Within PBEsol+SOC, L21 Rh₂CuSn is found to have a phonon energy below which half of the resistivity at 77 K lies of 13 meV.
Ca₂ZrTiO₆ [P2₁/c, #14] (300 K) was studied in DFT (r2SCAN), where its lattice thermal conductivity equals 4.3 W/(m K), its isotopically pure lattice thermal conductivity equals 4.3 W/(m K), its lattice thermal conductivity in 100 nm grains equals 3.5 W/(m K), its lattice thermal diffusivity equals 1.6 mm²/s, its isochoric heat capacity equals 2.73 MJ/(m³ K) and its heat capacity weighted anharmonic linewidth percent of frequency equals 3.0.
yttrium(III) nitride (YN) [P6₃/mmc, #194] (300 K) was studied in DFT (r2SCAN), where its lattice thermal conductivity within one 100 nm grain (a) equals 14 W/(m K), its lattice thermal conductivity within one 100 nm grain (b) equals 14 W/(m K) and its lattice thermal conductivity within one 100 nm grain (c) equals 34 W/(m K).
Within DFT (r2SCAN), Ga3AlN4 [Cm] (at 600 K) is found to have a lattice thermal conductivity (a) of 49 W/(m K), a lattice thermal conductivity (b) of 64 W/(m K) and a lattice thermal conductivity (c) of 55 W/(m K).